Computed values

amorphous InGaZnO_x (In/Ga/Zn molar ratio 1/4/1), Ga atom (bonded to 5 O; to 4 O without the defect; 3.59 Å from the defect) at an O vacancy holding one H (charge +1; as H on metal; the missing O was bonded to 1 In, 1 Ga and 1 Zn; nearest metals Ga at 1.9 Å, In at 2.2 Å, Zn at 2.2 Å, Ga at 3.4 Å and Ga at 3.6 Å); LAK on r2SCAN geometries (remark: such values missed their lab check; a learned potential made the glass); quadrupole interaction constant C_Q of the ⁷¹Ga nucleus: -26.5 MHz
an As dangling bond (backed by two Ga and one In) near the interface of Al2O3 on In0.5Ga0.5As(110), 1.0 Å into the In0.5Ga0.5As from interface 1, the upper (110) face of In0.5Ga0.5As against Al2O3, total charge 0, reaction: As• + NH3 → As-NH2 + H; r2SCAN + transition-state theory with a kT/h prefactor (remark: one path at one site in one model; the released atom ends up bonded, not free; an end point may not be fully relaxed; more than one step, with one saddle converged; not checked against measurements); decadic logarithm of the ZPVE-corrected rate constant of the reverse reaction in s⁻¹ at 125 °C: 3.7; decadic logarithm of the ZPVE-corrected rate constant of the reverse reaction in s⁻¹ at 400 °C: 7.7
aqueous cleavage of the Si-O bond of Si(OH)3-OC(O)CH3 (a cluster model of deposited SiO2) by HF, 3 extra explicit H2O, [etchant] = 1 M, associative pathway; PBE0-D3(BJ)/SMD//B3LYP-D4 (remark: this method missed its lab check); ΔGRC relative to isolated reactants (T = 25 °C): 11.3 kJ mol⁻¹; Gibbs energy change at 25 °C on going from the separated reactants to transition state 1 (Si-F formation accompanied by 2 H transfers): 40.2 kJ mol⁻¹; free energy of intermediate 1 (adduct) at 25 °C with respect to the separated reactants: 12.0 kJ mol⁻¹; free energy of the hydrogen-transfer transition state TS2 with respect to the isolated reactants at 25 °C: 5.4 kJ mol⁻¹; relative free energy at 25 °C of the adduct formed as the second intermediate, with the sum of the isolated reactants set to zero: 5.0 kJ mol⁻¹; Gibbs free energy of the product complex relative to the separated reactants at 25 °C: -28.8 kJ mol⁻¹
regular Si–Si bond carrying 2 additional Cl atoms, near the SiO2/Si(001) interface (structural model 2), 1.9 Å deep in Si, measured from interface 1; r2SCAN (remark: one site in one model; the defect moves or rebonds away from this site; its rebonding leaves an atom further out short of a bond; not checked against measurements); E_bind(2 Cl) referenced to free atoms, positive for binding, q = +2 for both initial and final states: 5.08 eV; E_bind(2 Cl) referenced to free atoms, positive for binding, q = +1 for both initial and final states: 5.29 eV
gaseous InMe2(NHtBu), name: (tert-butylamido)dimethylindium; G0W0@ωB97X-D3(BJ)//ωB97X-D3(BJ) (remark: not checked against measurements); negative of the energy of occupied level 2 relative to vacuum, counted from the highest, degenerate levels grouped: 9.4 eV; negative of the energy of occupied level 3 relative to vacuum, counted from the highest, degenerate levels grouped: 10.1 eV; negative of the energy of occupied level 4 relative to vacuum, counted from the highest, degenerate levels grouped: 11.7 eV; negative of the energy of occupied level 5 relative to vacuum, counted from the highest, degenerate levels grouped: 12.8 eV; negative of the energy of occupied level 6 relative to vacuum, counted from the highest, degenerate levels grouped: 12.9 eV; negative of the energy of occupied level 7 relative to vacuum, counted from the highest, degenerate levels grouped: 13.7 eV
luzonite-type Ga0.75Al0.25As, Sr atom occupying a Ga lattice site (Sr_Ga), ordered structure, atoms exchanged with the bulk elements; HSE06 (remark: a lower state may be missing; not checked against measurements); formation energy for EF in the middle of the band gap: 1.15 eV; thermodynamically stable charge state at EF = E_VBM + Eg/2: -1 e; formation energy (charge 0, Fermi level at VBM): 1.54 eV; formation energy (charge -1, Fermi level at VBM): 1.98 eV
the transition state of the gas-phase ligand exchange BH2CH3 + SiH4 → BH3 + SiH3CH3, singlet path; ωB97X-D3(BJ); d(B–C) of the breaking bond: 1.85 Å; breaking-bond B-C MBO: 0.54; d(Si–H) of the breaking bond: 1.88 Å; breaking-bond Si-H MBO: 0.27; forming B–H bond length: 1.22 Å; Mayer bond order of the developing boron–hydrogen bond: 0.67
amorphous SiO2 with 1.4 free OH per nm², one impact of a neutral 5 eV Cl atom, incident along the normal, on a line that passes 0.34 Å from O 0.6 Å below the top and 1.46 Å from Si 1.2 Å below the top, slab at 0 K, depths below the host's highest atom, negative above it; r2SCAN molecular dynamics (remark: one trajectory, not a mean; a learned potential made the glass); distance from the projectile to the nearest atom at 112.1 fs: 2.02 Å; distance from the projectile to the nearest atom at 152.6 fs: 2.12 Å; distance from the projectile to the nearest atom at 193.1 fs: 1.97 Å; distance from the projectile to the nearest atom at 233.6 fs: 2.04 Å
interstitial C near the interface of Al2O3 on 4H-SiC(0001), 4.4 Å into the amorphous Al2O3 from interface 2, the C face, (000-1), of 4H-SiC against Al2O3, bonded to 1 Al + 2 O at charge +2, bonded to 3 Al + 1 O at charge -2; HSE06 (remark: one site in one model; the glass itself may hold the carrier; includes a wider rearrangement of the stack; the defect moves or rebonds away from this site; this method missed its lab check); trap energy ET − EV for the -1/-2 transition, with EV of 4H-SiC: 2.39 eV; E_CBM − ε(-1/-2) in 4H-SiC: 0.75 eV; -1/-2 trap level above the valence band edge of amorphous Al2O3: 4.43 eV; trap level (-1/-2) below EC of a-Al2O3: 1.01 eV
epi-Si0.5Ge0.5 on (001) Si with no strain relaxation, Si atom (bonded to 2 Si at 2.33 to 2.36 Å and 2 Ge at 2.39 to 2.43 Å; 3.9 Å from the defect's centre; 4.9 Å into the Si0.5Ge0.5 from the interface) at a Si vacancy (charge -1; spin moment 1 μB; 7.7 Å into the Si0.5Ge0.5 from the interface) in a stack; PBEsol ΔSCF on HSE06 geometries (remark: atoms' shifts narrowly missed their lab check; one small model of the interface; the frozen core made Si's shifts 12% too large in test molecules); Si 2p binding-energy shift excluding final-state screening, vs. the same atom with no defect: -0.26 eV; ΔEB^final(Si 2p), screening term only, vs. the same atom without the defect: -0.09 eV
β-Si3N4(0001) with 6.0 NH2 and 6.0 NH per nm², band of the rock of CH3 bonded to N (the lower in wavenumber of 2 such; one mode per cell) at the reacting site after the step N-Hf(NH2)(NEtMe)2* + NH3 → N-Hf(NH2)2(NEtMe)* + HNEtMe (earlier: Hf(NEtMe)4 binds at N-H and loses NEtMe as HNEtMe, then NH3 replaces the grafted group's NEtMe with NH2, releasing HNEtMe), 1.5 nm² cell; rev-vdW-DF2 (remark: not checked against measurements; the product may have lower forms); IR band intensity per simulation cell (electric field along the surface normal): 0.2 km/mol
the aqueous oxidation of the Ge-Ge bond of Ge(GeH3)(OH)F-GeH3 (a cluster model of germanium) by H2O2, 3 further explicit waters, etchant at 1 mol/L, multistep oxidation; B3LYP-D4/C-PCM (remark: this method missed its lab check; ωB97M-V's barriers for Ge and SiGe are far above those from measured etch rates); Gibbs energy change at 25 °C on going from the structure at the foot of the ωB97M-V barrier to the one at its top: 99.1 kJ mol⁻¹